HfNb2B4 (Immm, #71)
functional: r2SCAN
calculated band gap: 0.00 eV

gamma-Mg2SiO4, point defect Ir_Mg, substitution level 1/8
functional: vdW-DF2
remark: doubtful: it includes the strain energy of another functional's geometry
substitution energy: 7.42 eV

In2SbTe (P4/mmm, #123), point defect V_Te⁰, 32-atom host supercell, chemical potentials taken from the elemental phases
functional: r2SCAN
remark: doubtful
formation energy: 1.50 eV

Ti4SiC2S (P-6m2), (11-20) surface, 7.7 Å film
functional: LDA
density of states within about 0.2 eV of the Fermi level: 0.550 states/eV per atom

SnGe5Si5C (Cm, #8)
functional: PBEsol
formation energy: 0.26 eV per atom

V3B2(1 0 0) (P4/mbm, #127), film thickness 8.5 Å
functional: PBEsol
work function: 4.22 eV

YRhAu2 (P4/mmm, #123), point defect V_Y⁰, supercell size: 32 atoms
functional: HSE06
density of states within about 0.4 eV of the Fermi level: 0.224 states/eV per atom

IrGe4 (P3121), Au substituting for Ir, 1 in 6
functional: r²SCAN-L
density of states within about 0.4 eV of the Fermi level: 0.219 states/eV per atom

V3Ni5 (Pbam, #55), point defect v_Ni⁰ (site 1 of 3), 32-site supercell, μ_Ni at the Ni-rich limit
functional: HSE06
remark: doubtful: it includes the strain energy of another functional's geometry
formation energy: 2.02 eV

CdHg3ZnTe5 (Imm2, #44)
functional: r²SCAN+D3(BJ)-ATM+SOC
remark: doubtful: it includes the strain energy of another functional's geometry
formation energy: -0.32 eV per atom

KTaO3 (Cmmm), neutral K vacancy, 30-atom cell
functional: PBEsol
calculated widest gap near the Fermi level: 2.329 eV
calculated gap between filled and empty levels: 0.000 eV
experiment: KTaO3 (Pm-3m): band gap = 3.5 eV (n-type)

Ag3In4Sn (P3m1, #156), point defect Ga_In (next to 3 Ag and 9 In), substitution level 1/16
functional: HSE06
remark: doubtful: it includes the strain energy of another functional's geometry
substitution energy: 0.14 eV